1. MgAl2ZrO6 (P-3m1): SevenNet-0 (machine-learned potential) (remark: without LO-TO splitting) ω_max(Γ) 882 cm-1
2. V2CSb (P63/mmc), +4.5% biaxial strain in the (0001) plane: LDA calculated VBM–CBM gap 0.00 eV
3. LaNiNb2O7F (P4/mmm): r²SCAN theoretical density 4.945 g/cm³, mean NN distance 2.043 Å, cell parameter a 3.803 Å, lattice parameter c 11.95 Å, average nearest-neighbor distance at the 4-coordinate F site 2.689 Å
4. Co5NiSn6 (Cmmm): SOGGA11 average DOS within approximately ±0.4 eV of the Fermi level 0.794 states/eV per atom, spin polarization around the Fermi energy -26.90 %, largest local spin magnetic moment μ_spin 0.621 Bohr magnetons